Calculated properties

Formula; Symmetry; Method; Result
SrAgIn; Pnma; r²SCAN; "Vzz at the In nucleus -7.68 ×10²¹ V/m²; ηQ(In) 0.69; absolute value of the nuclear quadrupole coupling constant of indium 143 MHz; highest-frequency In NQR line 22.9 MHz"
LaRhCu2; Pmmn; r²SCAN; "Vzz at the La nucleus 12.0 ×10²¹ V/m²; ηQ(La) 0.65; absolute value of the nuclear quadrupole coupling constant of lanthanum 59.6 MHz; highest-frequency La NQR line 12.2 MHz; Vzz at the Rh nucleus 10.5 ×10²¹ V/m²; ηQ(Rh) 0.82"